DFT results

At the ωB97M-V/SMD//B3LYP-D4 level, the first transition state in the aqueous oxidation of the Ge-Si bond of GeH2(SiH3)-SiH3 (a cluster model of SiGe) by H2O2 (2 further explicit waters, etchant at 1 mol/L, multistep oxidation; at this point: Si-O forms and 2 H transfers) shows a Wiberg bond order between the central Ge and the leaving Si of 0.91, a q_IAO(central Ge) of 0.01 e and an IAO charge on the leaving Si of 0.56 e.